Simulation summary

reaction Al(CH3)* → Al* + CH3* on Al-terminated D023-ZrAl3(110) by rev-vdW-DF2 => Al-C bond length in the transition state (breaking bond) 2.36 Å, ν‡ (magnitude of the imaginary frequency, fixed slab) 207 cm-1, net Bader charge on the adsorbate in the activated complex -0.50 e, ZPE correction to the forward barrier -0.04 eV
decomposition of surface-bound Al(C2H5)Cl to surface-bound AlCl and C2H5 on aluminum-terminated Ni2Al3(10-11) by rev-vdW-DF2 (remark: the barrier may be too low, as DFT didn't follow the whole path) => Al-C bond length in the transition state (breaking bond) 2.56 Å, ν‡ (magnitude of the imaginary frequency, fixed slab) 52 cm-1, net Bader charge on the adsorbate in the activated complex -0.86 e, ZPE correction to the forward barrier -0.03 eV
surface Al(CH3)2Cl splitting into Al(CH3)Cl and CH3, all adsorbed, on Al/Rh-terminated RhAl(110) precovered with 7.9 CH3 per nm², in-plane cell area 1.01 nm² by rev-vdW-DF2 => Al-C bond length in the transition state (breaking bond) 2.92 Å, ν‡ (magnitude of the imaginary frequency, fixed slab) 19 cm-1, net Bader charge on the adsorbate in the activated complex 0.06 e, ZPE correction to the forward barrier 0.05 eV
reaction Al(CH3)3* → Al(CH3)2* + CH3* on Al/Cu-terminated η2-CuAl(001) (axes b < c < a) by rev-vdW-DF2 => Al-C bond length in the transition state (breaking bond) 2.78 Å, ν‡ (magnitude of the imaginary frequency, fixed slab) 43 cm-1, net Bader charge on the adsorbate in the activated complex -0.35 e, ZPE correction to the forward barrier -0.01 eV